* rhombohedral ordered Si0.5Sn0.5 (space group R3m, rhombohedral): DFT-PBEsol ΔHf 0.18 eV atom⁻¹
* tetragonal BiSi2TaO8 (space group I-4m2, tetragonal): DFT-PBE calculated minimum direct energy gap 1.734 eV
* Mg3ZnSi2O8 (space group R-3m), +1.6% biaxial strain in the (0001) plane: rigid-ion Morse (force field) average volume per atom 9.8 Å^3/atom
* monoclinic Ru3Te5Se (space group Cm, monoclinic): PET-OMat-S (machine-learned potential) ΔHf -0.23 eV atom⁻¹
* trigonal LaLuO3 (lanthanum lutetium oxide) (space group P3m1, trigonal): revPBE (remark: doubtful: it includes the strain energy of another functional's geometry) ΔHf -3.17 eV atom⁻¹
* monoclinic V2Nb2Ta2C5N (space group Pm, monoclinic), under biaxial strain of +1% in the (001) plane: DFT-PBEsol calculated electronic band gap 0.00 eV
* tetragonal AuPt (space group P4/mmm, tetragonal), under biaxial strain of -0.5% in the (110) plane: PBEsol+SOC electronic density of states near the Fermi level (within about 0.2 eV) 0.736 states/eV per atom, mean carrier speed at the Fermi energy 5.100 10⁵ m/s
* AuInSe2 (space group I4/mcm): DFT (r2SCAN) average volume per atom 23.5 Å^3/atom
* tetragonal ZnMnTe2 (space group P-4m2, tetragonal): DFT-PBEsol (remark: not the ground state; doubtful) electronic density of states near the Fermi level (within about 0.2 eV) 0.151 states/eV per atom, spin polarisation near the Fermi level -18.16 %
* Si5C4Ge (space group Cm), +0.5% uniaxial strain along [100]: PBE+D3 electronic density of states near the Fermi level (within about 0.2 eV) 0.107 states/eV per atom
* monoclinic Zn3S2Se (space group Cc, monoclinic): PET-OMAD-S (machine-learned potential) relative energy vs. Imm2 ordering -0.309 meV per atom
* trigonal CuSbSe2 (copper antimony diselenide) (space group P3m1, trigonal): TPSS electronic density of states near the Fermi level (within about 0.2 eV) 0.507 states/eV per atom, mean carrier speed at the Fermi energy 3.987 10⁵ m/s